Calculated properties

Crystal; System; Theory; Remark; Result
amorphous InGaZnO4 (cooled at 270 K/ps); Ga atom (bonded to 5 O at 1.86 to 2.18 Å), defect-free, quenched sample 7; LAK on r2SCAN geometries; "such values missed their lab check; a learned potential made the glass"; gallium-71 quadrupolar coupling C_Q -16.2 MHz
amorphous In-Ga-Zn oxide (In:Ga:Zn = 1:3:2); "Ga atom (bonded to 4 O; 3.48 Å from the defect) at interstitial H (charge -1; as H on metal; nearest metals In at 1.8 Å, Zn at 2.0 Å, In at 2.8 Å, Ga at 2.9 Å and Zn at 3.2 Å)"; LAK on r2SCAN geometries; "such values missed their lab check; a learned potential made the glass; usually not the lowest form at this charge"; gallium-71 quadrupolar coupling C_Q -10.5 MHz
amorphous In-Ga-Zn oxide (In:Ga:Zn = 1:4:1); "Ga atom (bonded to 5 O; to 6 O without the defect; 2.25 Å from the defect) at an O vacancy holding one H (charge -1; as H on metal; the missing O was bonded to 3 Ga; nearest metals Ga at 1.8 Å, Ga at 2.0 Å, Ga at 2.3 Å, In at 2.8 Å and Ga at 2.9 Å)"; LAK on r2SCAN geometries; "such values missed their lab check; a learned potential made the glass; metals trap two of the electrons, and in HSE06 such forms are almost never as stable as charge +1; includes a lasting rearrangement of the glass"; gallium-71 quadrupolar coupling C_Q -15.8 MHz
a-InGaZnO (In:Ga:Zn = 1:1:2); "Ga atom (bonded to 4 O; 3.37 Å from the defect) at interstitial H (charge +1; as a hydroxyl; nearest metals Ga at 2.5 Å, Zn at 2.6 Å, Zn at 2.6 Å, Ga at 2.7 Å and In at 2.7 Å)"; r2SCAN; "such values missed their lab check; a learned potential made the glass"; "gallium-71 quadrupolar coupling C_Q 7.4 MHz; EFG asymmetry parameter η 0.41"
a-InGaZnO (In:Ga:Zn = 1:3:6); Ga atom (bonded to 4 O at 1.79 to 1.89 Å), defect-free, quenched sample 1; LAK on r2SCAN geometries; "such values missed their lab check; a learned potential made the glass"; gallium-71 quadrupolar coupling C_Q 16.1 MHz
In-Ga-O in the amorphous phase (In:Ga at. ratio 1:5); "Ga atom (with a share of the trapped electrons; neighbours O at 1.88, 1.97 and 2.02 Å; H at 1.71 Å; nearest metal In at 2.59 Å; 1.71 Å from the defect) at an O vacancy holding one H (charge -1; as H on metal; the missing O was bonded to 3 Ga; nearest metals Ga at 1.8 Å, Ga at 1.9 Å, Ga at 2.2 Å, Ga at 3.3 Å and Ga at 3.9 Å)"; r2SCAN; "such values missed their lab check; a learned potential made the glass; metals trap two of the electrons, and in HSE06 such forms are almost never as stable as charge +1"; "gallium-71 quadrupolar coupling C_Q 15.9 MHz; EFG asymmetry parameter η 0.65"
amorphous form of Ga2O3; "Ga atom (bonded to 4 O; 2.35 Å from the defect) at interstitial H (charge +1; as a hydroxyl; nearest metals Ga at 2.4 Å, Ga at 2.5 Å, Ga at 2.5 Å, Ga at 2.7 Å and Ga at 2.8 Å)"; HSE06 on r2SCAN geometries; "such values missed their lab check; a learned potential made the glass"; gallium-71 quadrupolar coupling C_Q -18.2 MHz
amorphous Ga-Zn oxide (Ga:Zn = 1:2); Ga atom (bonded to 4 O at 1.80 to 1.88 Å), defect-free, quenched sample 2; HSE06 on r2SCAN geometries; "such values missed their lab check; a learned potential made the glass"; gallium-71 quadrupolar coupling C_Q -15.9 MHz
Ga-Zn-O in the amorphous phase (Ga:Zn at. ratio 5:1); Ga atom (bonded to 5 O at 1.88 to 2.01 Å) (the lower in coupling of 2 such), defect-free, quenched sample 1; r2SCAN; "such values missed their lab check; a learned potential made the glass"; "gallium-71 quadrupolar coupling C_Q -16.5 MHz; EFG asymmetry parameter η 0.84"
amorphous In-Ga-Zn oxide (In:Ga:Zn = 3:1:1); Ga atom (bonded to 4 O at 1.83 to 1.86 Å), defect-free, quenched sample 2; r2SCAN; "such values missed their lab check; a learned potential made the glass"; "gallium-71 quadrupolar coupling C_Q 15.2 MHz; EFG asymmetry parameter η 0.82"
amorphous In-Ga-Zn oxide (In:Ga:Zn = 2:1:1); "Ga atom (bonded to 4 O; 3.49 Å from the defect) at an O vacancy holding two H (charge 0; as two H on metals; the missing O was bonded to 4 In; nearest metals In at 1.9 Å, In at 2.4 Å, In at 2.6 Å, In at 3.5 Å and In at 3.6 Å)"; LAK on r2SCAN geometries; "such values missed their lab check; a learned potential made the glass; includes a lasting rearrangement of the glass"; gallium-71 quadrupolar coupling C_Q -12.6 MHz